We ran DFT-r2SCAN on In on P's site at the P core of the 90° Shockley partial in InP (indium phosphide) (F-43m, No. 216) (Burgers vector 1/6⟨112⟩, line along ⟨110⟩, glide plane (111), core structure: glide set, with the double-period reconstruction, one defect per 16.7 Å of line) and found that its nearest-neighbor distance of In in bulk, q = +1 is 2.83 angstrom, its net charge on the indium atom from Löwdin population analysis, for the bulk defect with total charge +1 is -0.04 e and its Hirshfeld moment on the In atom in the bulk crystal (q = +1) is 0.80 Bohr magnetons.